1. Zr(NEtMe)4 adsorbed on Si0.5Ge0.5(100)-(2×1), with one Cl on each dimer atom, coverage 0.41 per nm², intact: r2SCAN+rVV10 (remark: the gap nearly closes, so it's sensitive to the cell and method; one random arrangement of the alloy) minimum non-bonding separation of adsorbate Zr from surface Cl 4.04 Å, largest change in Zr–N bond distance upon adsorption -0.014 Å, largest change in C–H bond distance upon adsorption 0.011 Å
2. ZrCl4 adsorbed on Si(100)-(2×1), with one Cl on each dimer atom, coverage 0.85 per nm², intact: r2SCAN+rVV10 minimum non-bonding separation of adsorbate Zr from surface Cl 3.66 Å, largest change in Zr–Cl bond distance upon adsorption 0.008 Å